According to r2SCAN+rVV10, the (100) face of In$_4$SnBi$_4$ [I4/m] has a surface energy per unit area of 0.38 J/m2.
According to r²SCAN, the (001) face of Cs$_2$Cu$_4$TiMoTe$_4$Se$_4$ [C2] (remark: may be polar) has a surface energy per unit area of 0.34 J/m2.